(0001)-oriented β-Si3N4 with 6.0 NH2 and 6.0 NH surface species per nm², band of the scissor of NH2 bonded to Si (one mode per cell) at the reacting site before the step N-H* + SiHCl3 → N-SiHCl2* + HCl, simulation cell of 1.5 nm² by DFT (PBEsol) (remark: not checked against measurements; rough, from few k-points) => sum of the two in-plane components of the infrared intensity per cell 6.0 km/mol
monoclinic hafnium(IV) oxide, complex formed by a Ca-for-Hf substitution and a Zr-for-Hf substitution, charge -1, spin 1/2, about C1 symmetry, nucleus: Hf with 7 O at 2.03 to 2.34 Å, 2.04 Å from the atom with the most spin by HSE06 hybrid DFT (remark: this charge is never the stable one) => net unpaired spin inside the atomic Voronoi polyhedron -0.016 electrons, s-orbital spin population in the atom's PAW sphere -0.001 electrons, spin-up minus spin-down p occupation in the atom's PAW sphere -0.001 electrons, atomic d spin population ρ_d (PAW sphere) -0.015 electrons
fifth transition state in the aqueous cleavage of the Ge-N bond of GeF3-NHGe(OH)3 (a cluster model of the oxidised surface of a nitride of Ge) by OH⁻, 3 further explicit waters, etchant at 1 mol/L, associative path; at this point: Ge-N breaks by ωB97M-V/SMD//B3LYP-D4 => Ge-N Wiberg bond order (bond to the leaving group) 0.06, intrinsic atomic orbital partial charge on the central germanium atom 1.84 e, partial charge on the leaving nitrogen from intrinsic atomic orbital analysis -0.97 e
perovskite PbTiO3, (110) film at 0% biaxial strain, space group P1, pseudocubic axes a ≤ b by DFT (PBEsol) (remark: not checked against measurements; the cell is polar, so this may be a frozen ferroelectric's response) => polarization estimated from nominal ionic charges 53.2 μC cm⁻²
the aqueous cleavage of the Si-O bond of Si(OSi(OH)3)F2-OSi(OH)3 (a cluster model of SiO2) by HF2⁻, 3 further explicit waters, etchant at 1 mol/L, associative path by PBE0-D3(BJ)/SMD//B3LYP-D4 (remark: this method missed its lab check) => ΔG‡ of TS4 (Si–O bond scission) measured from the separated reactants at 25 °C 5.6 kJ/mol, G(product complex) − G(separated reactants) at 25 °C -23.6 kJ/mol
4H-SiC (P63mc), Al on Si's site next to B on C's site, 4H polytype, charge +1, spin 1/2, on the hexagonal site of Si and the quasi-cubic site of C, about Cs symmetry, nucleus: C with 3 Si at 1.86 to 1.89 Å and 1 Al at 1.93 Å, 3.38 Å from the atom with the most spin, mean of 2 alike by r2SCAN on HSE06 geometries (remark: this charge is never the stable one; probably depends on the cell's size; a mean over unlike nuclei or directions; in a test radical the isotropic part was over 25% off the all-electron value) => isotropic HFCC for ¹³C 3.86 MHz, dipolar ¹³C hyperfine coupling constant T (A∥ = a_iso + 2T) 3.19 MHz
bare hexagonal La2O3(0001), C atom (bonded to O and 2 C, and to O of the surface) of intact adsorbed acetylacetone (enol), coverage 0.83 per nm² by r2SCAN on r2SCAN+rVV10 geometries (remark: at best metastable, as a reacted form is lower; a little less sure, as it converged slowly) => q_Bader(C) with the core hole (hole charge included) -0.11 e, adsorbate Bader electron gain in the core-hole state (overstates charge transfer) 0.61
amorphous In-Ga-Zn-O (In:Ga:Zn = 5:1:6), O atom (bonded to 1 Ga and 2 Zn; 3.53 Å from the defect) at interstitial H (charge -1; as a hydroxyl; nearest metals Zn at 2.3 Å, In at 2.5 Å, Ga at 2.8 Å, In at 3.0 Å and Zn at 3.2 Å) by r2SCAN meta-GGA (remark: such values missed their lab check; a learned potential made the glass; it may ionize in a larger cell; metals trap two of the electrons, and in HSE06 such forms are almost never as stable as charge +1; includes a lasting rearrangement of the glass) => oxygen-17 quadrupolar coupling C_Q -2.29 MHz, asymmetry η_Q of the quadrupole coupling tensor 0.65
surface reaction CH2C* → CH2* + C* on HfSi(210) terminated by silicon (axes b < c < a) by r2SCAN+rVV10//rev-vdW-DF2 (remark: not checked against measurements; the surface itself rearranges) => reaction energy relative to isolated adsorbed species, without coadsorbate interactions 0.62 eV
an extra Ge atom in amorphous SiO2 with one OH group to six Si, charge 0, mean over cells' lowest sites by DD-PBE0 on r2SCAN geometries (remark: not checked against measurements; the glass is a bond-switching model) => E_sol (ref. free Ge atom) -2.31 eV
N on Si's site near the interface of nitrided SiO2 on Si(001), 2.6 angstroms inside the silicon from interface 1 by HSE06 hybrid DFT (remark: one site in one model; includes a wider rearrangement of the stack; this method missed its lab check) => 0/-1 trap level above the silicon valence band edge 0.58 eV
amorphous In-Ga mixed oxide with a molar In-to-Ga ratio of 3:1, In atom (with a share of the trapped electrons; neighbours O at 2.08, 2.11, 2.13 and 2.28 Å; nearest metal In at 2.94 Å; 1.83 Å from the defect) at an O vacancy (charge 0; the missing O was bonded to 3 In; nearest metals In at 1.6 Å, In at 1.8 Å, In at 2.3 Å, Ga at 3.6 Å and In at 3.8 Å) by r2SCAN meta-GGA (remark: not checked against measurements; a learned potential made the glass; with the core hole its sign may differ) => In 1s XPS binding energy shift (initial-state approximation) referenced to the mean of all In sites in the defect-free film 0.15 eV, initial-state indium 1s core-electron binding energy minus that of the same atom without the defect 0.35 eV
Mg-W co-doped m-Hf0.5Zr0.5O2 (P21/c), 6.25 cat% Mg and 6.25 cat% W, zero stress, one Hf14Zr14Mg2W2O64 special quasirandom structure (SQS) by DFT (PBEsol) (remark: not checked against measurements) => energy difference from the polar Pca2_1 phase, E − E(Pca2_1) -49.9 meV per formula unit
germanium, substitutional Hg impurity, at the measured lattice, charge -1, spin 1/2, about Cs symmetry, nucleus: Hg with 4 Ge at 2.50 to 2.59 Å, part of the defect, 2.59 Å from the atom with the most spin by HSE06 hybrid DFT (remark: probably depends on the cell's size; sensitive to the k-mesh) => net unpaired spin inside the atomic Voronoi polyhedron 0.103 electrons, s-orbital spin population in the atom's PAW sphere -0.003 electrons, spin-up minus spin-down p occupation in the atom's PAW sphere 0.053 electrons, atomic d spin population ρ_d (PAW sphere) 0.016 electrons
fluorinated bixbyite Y2O3(111), with 3.1 bridging F per nm², etch step *YF + HF(g) → *YF-F + H (on 1 O), where F is shared with Y and Y (HF splitting its H-F bond), at a site with one Y that starts bonded to O at 2.21, O at 2.27, O at 2.30, O at 2.32, O at 2.34 and F at 2.40 Å, 1.94 nm² cell by HSE06-D3(BJ)//r2SCAN+rVV10 => computed electronic gap of the starting thin slab model, counting surface states 5.15 eV, HOMO level of the slab before the etch step (E_vac = 0) -6.79 eV, lowest unoccupied level of the slab relative to the vacuum level before reaction -1.63 eV, computed HOMO–LUMO gap of the thin slab with the reaction products adsorbed, including surface states 5.18 eV
hexagonal boron nitride (P6_3/mmc), hexagonal layered structure, (0001) plane sheared in [1-100], with the other stresses fully relaxed by r2SCAN+rVV10 => length of the most stretched B–N bond at 0% shear strain 1.443 Å, length of the most stretched B–N bond at 1.4% shear strain 1.443 Å, length of the most stretched B–N bond at 3.5% shear strain 1.443 Å, length of the most stretched B–N bond at 5.2% shear strain 1.443 Å, length of the most stretched B–N bond at 6.1% shear strain 1.443 Å, length of the most stretched B–N bond at 7% shear strain 1.443 Å